Computed values

the reaction MoNF2* + H* → MoNF* + HF* on Mo/N-terminated β-Mo2N(001) | RPBE//rev-vdW-DF2 (remark: this method puts whole depositions too far uphill) | ΔE of reaction with adsorbates at infinite separation 1.23 eV
Ir(111) with a quarter monolayer of O adsorbed at fcc hollows in a (2×2) pattern, Ru atom (bonded to H and 10 C) of intact adsorbed RuCp2, coverage 0.98 per nm² | r2SCAN on r2SCAN+rVV10 geometries (remark: partly dissociated, with a bond stretched by over 18%) | atoms-in-molecules (AIM) charge on Ru in the ground state 0.65 e | net Bader charge of the core-ionized ruthenium atom, core-hole charge included 0.36 e | Bader electrons gained by the adsorbate upon core-hole creation (overestimates the charge transfer) 0.70
Ru(10-11) with adsorbed cyclo-CH2CH2CH2CH2CH2 | detailed balance with unit sticking on r2SCAN+rVV10//rev-vdW-DF2 (remark: the same calculation in rev-vdW-DF2 missed its lab check on binding energies) | lg(k_des/s⁻¹) at T = 200 °C 7.3 | lg(k_des/s⁻¹) at T = 300 °C 8.7 | lg(k_des/s⁻¹) at T = 400 °C 9.7
amorphous In-Ga-Zn oxide (In:Ga:Zn = 1:3:6), Zn atom (neighbours O at 1.94, 2.00, 2.11, 2.28 and 2.41 Å; nearest metal Ga at 2.93 Å; 4.37 Å from the defect) at an O vacancy (charge +1; the missing O was bonded to 2 Ga and 1 Zn; nearest metals Ga at 1.8 Å, Zn at 2.2 Å, Ga at 2.3 Å, Zn at 3.1 Å and Ga at 3.1 Å) | r²SCAN (remark: a learned potential made the glass; it may ionize in a larger cell; this form is never the stable one in HSE06) | Ns↑ − Ns↓ in the atom's PAW sphere 0.004 electrons | p-projected spin density integrated over the atomic PAW sphere 0.000 electrons | l = 2 spin population in the atom's PAW augmentation sphere 0.000 electrons
an adlayer of NiCp on Ni-terminated δ-Ni2Si(100) (axes b < a < c), 1.57 nm² cell | optB88-vdW//rev-vdW-DF2 (remark: not checked against measurements) | ΔEf per adsorbate at 0.6 nm^-2 vs. Ni(s), CH4(g), H2(g), mean 4.22 eV | ΔEf per adsorbate at 1.3 nm^-2 vs. Ni(s), CH4(g), H2(g), mean 4.23 eV | ΔEf per adsorbate at 2.5 nm^-2 vs. Ni(s), CH4(g), H2(g), mean 4.58 eV | ΔEf per adsorbate at 3.2 nm^-2 vs. Ni(s), CH4(g), H2(g), mean 4.75 eV | ΔEf per adsorbate at 3.8 nm^-2 vs. Ni(s), CH4(g), H2(g), mean 5.04 eV | ΔEf per adsorbate at 4.5 nm^-2 vs. Ni(s), CH4(g), H2(g), mean 5.28 eV
the aqueous equilibrium [Nb(C4H4O6)(OH)3(H2O)] ⇌ [NbO(C4H4O6)(OH)2]⁻ + H2O + H⁺, ligand, in any protonation state: L-tartrate | ωB97M-V/SMD//B3LYP-D4 with 12 explicit outer waters (remark: this method missed its lab check; the method's mean absolute error on like measurements is 1.6 log units) | acidity constant pK_a at 25 °C 3.1 | standard free energy of reaction (ΔG°_r, 25 °C) 18.0 kJ/mol
reaction Al(Me-amd)* → Al* + Me-amd* on Rh(111), Me-amd: N,N'-dimethylacetamidinate | optB88-vdW//rev-vdW-DF2 (remark: this method puts whole depositions too far uphill) | ΔE of reaction with adsorbates at infinite separation 0.58 eV
In-Ga-Zn oxide (amorphous, 3:2:1 metal atomic ratio), O atom (bonded to 1 In, 1 Ga and 1 Zn; 2.72 Å from the defect) at an O vacancy holding one H (charge -1; as H on metal; the missing O was bonded to 2 In and 1 Zn; nearest metals In at 2.0 Å, Zn at 2.3 Å, In at 2.5 Å, Ga at 2.8 Å and Ga at 3.4 Å) | LAK on r2SCAN geometries (remark: such values missed their lab check; a learned potential made the glass; it may ionize in a larger cell; metals trap two of the electrons, and in HSE06 such forms are almost never as stable as charge +1) | ¹⁷O quadrupole coupling constant (C_Q) 4.24 MHz
hydroxylated monoclinic HfO2(001), with 7.6 bridging OH per nm², surface Hf atom (bonded to 6 O, and to Cl of the adsorbate; 1.1 Å below the adsorbate-free surface's top heavy atom) beside the adsorbed product of the step O-H* + HfCl4 → O-HfCl3* + HCl, coverage 0.95 per nm² | PBEsol ΔSCF on r2SCAN+rVV10 geometries (remark: its lab check passed, but had no case like this; the product may have lower forms; less sure for a transition metal in a compound) | Hf 4f7/2 relative binding energy (substrate line set to zero) -0.03 eV
adsorbed Al cluster of size n = 4 on Cu(100), unreacted with the surface | RPBE (remark: the same calculation in r2SCAN+rVV10 missed its lab check; a larger cell may hold a lower, longer shape) | energy of the heaped or upright form less the flat-lying form 1.41 eV
wurtzite GaN containing 8.33 at.% antimony relative to total cations, stress-free, one quasi-random Ga44Sb4N48 cell | HSE06 (remark: not checked against measurements) | unit-cell edge length a 3.225 Å | c 5.241 Å
Ti-substituted Pca2₁ Hf0.5Zr0.5O2, 6.25% of cation sites, stress-free, one quasi-random Hf15Zr15Ti2O64 cell, uniform polarization reversal with the polar and spacer layers swapping roles | LDA (remark: the same calculation in r2SCAN+rVV10 missed its lab check; another path to the same state is lower; real films switch at far lower fields) | theoretical intrinsic coercivity from the steepest slope of the polarization-reversal path, forward 17.9 MV/cm | intrinsic coercive field from the maximum slope of the switching path, backward 18.5 MV/cm
Al2O3 on SiO2/Si(001), Al atom (bonded to 5 O at 1.72 to 2.00 Å; 0.9 Å into the amorphous SiO2 from the SiO2/Al2O3 interface nearest the channel's upper face) in a stack | r2SCAN ΔSCF on HSE06 geometries (remark: atoms' shifts narrowly missed their lab check; one small model of the interface; a final state kept from drawing electrons into an empty level; the frozen core made Al's shifts 12% off in test molecules; includes this model's interface dipole) | core-level shift (CLS) of Al 2p from its mean binding energy at interior sites of the amorphous Al2O3 0.99 eV
Hf0.5Zr0.5O2 (orthorhombic) between TiN(111) contacts, O atom (bonded to 2 Hf at 2.02 to 2.07 Å and 1 Zr at 2.14 Å; 3.5 Å into the orthorhombic Hf0.5Zr0.5O2 from the electrode's outer plane that the polarization points away from) in a stack | PBEsol ΔSCF on r2SCAN geometries (remark: atoms' shifts narrowly missed their lab check; one small model of the interface; the stack's own moments are left out; the oxide's binding energies are probably too high) | O 1s core-level binding energy referenced to EF and calibrated against one experimental peak 531.35 eV
monoclinic Ga2O3, complex of a F atom occupying an O lattice site and a Ga vacancy, charge 0, spin 1, on the Ga site with 4 O at a mean 1.84 Å and the O site with 3 Ga at a mean 1.91 Å, about C1 symmetry, nucleus: Ga with 6 O at 1.92 to 2.10 Å, 1.98 Å from the atom with the most spin, mean of 2 alike | HSE06 (remark: the isotropic part lacks core polarization) | smallest-magnitude principal value of the ⁶⁹Ga hyperfine tensor -41.2 MHz | middle principal value of A(⁶⁹Ga) by magnitude -41.6 MHz | principal value of A(⁶⁹Ga) with the greatest magnitude -42.6 MHz
the aqueous cleavage of the Si-Si bond of Si(SiH3)2(OH)-SiH3 (a cluster model of silicon) by HF, 3 further explicit waters, etchant at 1 mol/L, associative path | B3LYP-D4/C-PCM (remark: this method missed its lab check) | Gibbs free energy at 25 °C of the upper point relative to the lower point (points taken from the ωB97M-V barrier) 108.8 kJ/mol
disordered RuO2 layer on Ru(0001), with 3.8 OH per nm² (a model of ruthenium's native oxide), tricarbonyl(trimethylenemethane)ruthenium adsorbed on a full inhibitor layer of aniline (bound by aniline + OH* → C6H6N* + H2O; 3.8 per nm²), less one molecule per cell,, 1.57 nm² cell | r2SCAN+rVV10 (remark: one patch of a glass that a learned potential made) | d(H_ads–O_surf), shortest 2.30 Å | vertical position of the precursor's Ru atom relative to the topmost non-hydrogen atom of the unperturbed layer, positive above -0.7 Å | Bader charge of the adsorbate -0.02 e
gaseous AlMe2I, name: iododimethylaluminium | ωB97X-D3(BJ) | vibrational zero-point energy 1.970 eV
an extra N atom in amorphous TaN, in one cell, at the highest saddle of the easiest endless path, with nearby atoms Ta 1.93, Ta 1.97, Ta 1.98 Å away, without zero-point energy | PBEsol on rescaled r2SCAN geometries (remark: not checked against measurements; exchange with the host's own atoms wasn't searched, and may be easier; for H in metallic glasses such barriers are mostly above the measured ones; a learned potential made the glass) | Ea for permeation from N2(g) per atom 1.16 eV | Ea,diff 3.25 eV
the gas-phase reaction SiCl(CH3)3 + SiH3NHSiH3 → Si(CH3)3(N(SiH3)2) + HCl, second reactant: a molecular model of an imide bridge; surface modeled: silicon nitride | ωB97X-D3(BJ) | S(TS) − S(separated reactants) at 298 K and 1 bar on the singlet spin surface -200.3 J/(mol K) | vibrational zero-point component of Δ‡H on the singlet PES referenced to the separated reactants 10.0 kJ/mol
2H-WS2 (P63/mmc) with Ta on 12.5% of the W sites (2.3×10²¹ cm⁻³), bulk layered crystal, periodic array of neutral dopants, at the undoped r2SCAN+rVV10 lattice, no spin-orbit coupling | LAK on r2SCAN+rVV10 geometries (remark: not checked against measurements) | hole Fermi energy Ev − EF of the undoped host at equal hole density in the rigid-band approximation 0.759 eV | density of states at EF with the host bands unperturbed and EF shifted to give the same hole concentration 9.1e+21 per eV per cm³
wurtzite Al0.67Sc0.33N with Y on 16.7% of the cation sites, (0001) film at +3% biaxial strain, one quasi-random Al24Sc16Y8N48 cell | r²SCAN (remark: the same calculation in r2SCAN+rVV10 missed its lab check) | high-frequency dielectric constant perpendicular to the c axis 5.45 | high-frequency dielectric constant parallel to the c axis 5.77
reaction MoH2Cp2* → MoH2(cyclo[CCHCHCHCH])(Cp)* + H* on Si-terminated Mo5Si3(110) | rev-vdW-DF2 (remark: this method puts whole depositions too far uphill) | ΔE of reaction with adsorbates at infinite separation -0.93 eV
N_O point defect in a-Al2O3 sandwiched by Mo(110) contacts, 1.1 Å from the electrode's outer plane at interface 1, at a site bonded to 1 Al + 3 Mo, 8.9×10¹³ per cm² | PBEsol (remark: one site in one model) | number of electrons transferred from the defect to the electrode (Bader) -0.21 | QTAIM atomic charge of N -1.53 e